{"formula": "Mn3CoNi8", "sg": "P4/mmm, No. 123", "case": "+3.38% shear, axes [001] and [100]", "xc": "DFT-LDA", "mean density of states in a window of roughly ±0.4 eV centred on EF [states/eV per atom]": 1.199, "spin polarization near the Fermi level [%]": 30.58, "largest local magnetic moment (spin contribution) [μ_B]": 2.692, "elastic strain energy [meV per atom]": 5.690, "tangential stress [GPa]": 5.321}
{"formula": "KOs2S6", "sg": "Fd-3m, No. 227", "case": "at 4 GPa", "xc": "GGA-PBE", "mean density of states in a window of roughly ±0.4 eV centred on EF [states/eV per atom]": 0.827}
{"formula": "CoPd3Cu2Sn6", "sg": "P-3m1, No. 164", "case": "uniaxial ε_[0001] = -3%, ε⊥ = 0", "xc": "r²SCAN", "remark": "doubtful: the average over energy may be far from the value at the Fermi level itself, and can even change the other way", "mean density of states in a window of roughly ±0.4 eV centred on EF [states/eV per atom]": 0.463}
{"formula": "CrPdOSe", "sg": "Pm, No. 6", "case": "+3% strain applied along the [100] axis", "xc": "GGA-PBEsol", "mean density of states in a window of roughly ±0.4 eV centred on EF [states/eV per atom]": 0.618, "largest local magnetic moment (spin contribution) [μ_B]": 1.910}
{"formula": "CuInSnO4", "sg": "Pmc21, No. 26", "case": "at 7.5 GPa", "xc": "TPSS", "mean density of states in a window of roughly ±0.4 eV centred on EF [states/eV per atom]": 0.183}
{"formula": "TiMoAl4", "sg": "P2/c, No. 13", "xc": "GGA-PBEsol", "mean density of states in a window of roughly ±0.4 eV centred on EF [states/eV per atom]": 0.650}
{"formula": "ordered AuIn1.25Ga0.75", "sg": "P-43m, No. 215", "xc": "DFT-LDA", "mean density of states in a window of roughly ±0.4 eV centred on EF [states/eV per atom]": 0.327}
{"formula": "Co2Ni2Cu4Al7", "sg": "P3m1", "case": "-3.6% biaxial strain in the (0001) plane", "xc": "GGA-PBE", "mean density of states in a window of roughly ±0.4 eV centred on EF [states/eV per atom]": 0.661, "spin polarization near the Fermi level [%]": -46.49, "largest local magnetic moment (spin contribution) [μ_B]": 1.362, "mean in-plane normal stress in the tension-positive convention [GPa]": -10.82}
{"formula": "Mo6PtAl", "sg": "P-4m2, No. 115", "case": "-1.5% strain applied along the [100] axis", "xc": "GGA-PBEsol", "mean density of states in a window of roughly ±0.4 eV centred on EF [states/eV per atom]": 0.731, "elastic strain energy [meV per atom]": 4.776, "applied uniaxial stress (σ > 0 for tension) [GPa]": -6.680}
{"formula": "In3B5N8", "sg": "P3m1, No. 156", "xc": "DFT-LDA", "mean density of states in a window of roughly ±0.4 eV centred on EF [states/eV per atom]": 0.256}
{"formula": "Ni8GeSi7", "sg": "Pm", "case": "+3.6% uniaxial strain along [001], other dimensions held", "xc": "GGA-PBE", "mean density of states in a window of roughly ±0.4 eV centred on EF [states/eV per atom]": 0.333, "applied uniaxial stress (σ > 0 for tension) [GPa]": 7.306}
{"formula": "SrMg2", "sg": "Fd-3m, No. 227", "xc": "optB88-vdW", "mean density of states in a window of roughly ±0.4 eV centred on EF [states/eV per atom]": 0.756}
{"formula": "Mo3ReS4Se4", "sg": "P3m1, No. 156", "xc": "DFT-LDA", "mean density of states in a window of roughly ±0.4 eV centred on EF [states/eV per atom]": 0.263}
{"formula": "CoNi2GeSi2", "sg": "Pmm2, No. 25", "case": "at 4 GPa", "xc": "GGA-PBEsol", "mean density of states in a window of roughly ±0.4 eV centred on EF [states/eV per atom]": 0.341}
{"formula": "In3Te4", "sg": "Fd-3m, No. 227", "xc": "GGA-PBE", "mean density of states in a window of roughly ±0.4 eV centred on EF [states/eV per atom]": 0.342}
{"formula": "MnFe2PtNi12", "sg": "R-3m, No. 166", "xc": "r²SCAN", "mean density of states in a window of roughly ±0.4 eV centred on EF [states/eV per atom]": 0.756, "spin polarization near the Fermi level [%]": -57.18, "largest local magnetic moment (spin contribution) [μ_B]": 3.522}
{"formula": "CsBiRe2O8", "sg": "P-3m1, No. 164", "case": "ε_biax = -3% in the (0001) plane", "xc": "DFT-LDA", "mean density of states in a window of roughly ±0.4 eV centred on EF [states/eV per atom]": 0.401}
{"formula": "alpha-Ti3AlC2", "case": "-1.5% strain applied along the [0001] axis", "xc": "WC", "mean density of states in a window of roughly ±0.4 eV centred on EF [states/eV per atom]": 0.314, "elastic strain energy [meV per atom]": 2.570, "applied uniaxial stress (σ > 0 for tension) [GPa]": -4.406}
{"formula": "NiMn", "sg": "Amm2", "case": "at 10 GPa", "xc": "r2SCAN+rVV10", "mean density of states in a window of roughly ±0.4 eV centred on EF [states/eV per atom]": 0.918, "largest local magnetic moment (spin contribution) [μ_B]": 2.954}
{"formula": "Li2CuMn3O8", "sg": "R-3m, No. 166", "xc": "DFT-LDA", "remark": "doubtful", "mean density of states in a window of roughly ±0.4 eV centred on EF [states/eV per atom]": 0.306, "spin polarization near the Fermi level [%]": 2.51}
{"formula": "ZrTaF6", "sg": "I4/mmm, No. 139", "xc": "BLYP", "mean density of states in a window of roughly ±0.4 eV centred on EF [states/eV per atom]": 0.758}
{"formula": "W3ReSe8", "sg": "P-6m2, No. 187", "case": "-0.8% strain applied along the [11-20] axis", "xc": "DFT-LDA", "mean density of states in a window of roughly ±0.4 eV centred on EF [states/eV per atom]": 0.249, "largest local magnetic moment (spin contribution) [μ_B]": 0.000}
{"formula": "WRuIr2O8", "sg": "Cmmm, No. 65", "case": "ε_biax = +1% in the (010) plane", "xc": "r²SCAN", "mean density of states in a window of roughly ±0.4 eV centred on EF [states/eV per atom]": 0.372}
{"formula": "HfTaNb2N4", "sg": "P-6m2, No. 187", "case": "P-6m2 ordering, 20% unlike pairs", "xc": "GGA-PBEsol", "mean density of states in a window of roughly ±0.4 eV centred on EF [states/eV per atom]": 0.274}